crystal; symmetry; functional; result
BeZn2CdSeTe3; Pm; HLE16; "mean electronic relative permittivity 6.049; long-wavelength refractive index (mean over directions) 2.459"
TaVSn; Imma; DFT-PBEsol; volume 17.1 Å³ per atom